Calculated properties

formula & space group & method & density [g cm⁻³] & decomposition energy (negative if stable) [meV atom⁻¹] \\
\hline
Li$_{2}$Mn$_{2}$(PO$_{4}$)$_{3}$ & P-1, triclinic & r2SCAN+U & 3.13 & 22 \\